1. ZrTiMoN3 (space group Imm2, orthorhombic): MACE-MPA-0 (machine-learned potential) (remark: without LO-TO splitting) ω_max(Γ) 452 cm^-1
2. TaCu5Al4 (space group P4/mmm, tetragonal), using the TaRu5Al4 cell parameters: PET-OMat-S (machine-learned potential) (remark: without LO-TO splitting) ω_max(Γ) 300 cm^-1
3. Hg4SiGe3Te4 (space group P3m1, trigonal), (0001) in-plane biaxial strain of -1.5%: PET-OMat-S (machine-learned potential) (remark: without LO-TO splitting) ω_max(Γ) 230 cm^-1
4. Ba2Hg3Ga (space group Pmm2, orthorhombic), using the Ba2Ag3Ga cell parameters: DFT-HSE06 (remark: without LO-TO splitting) ω_max(Γ) 158 cm^-1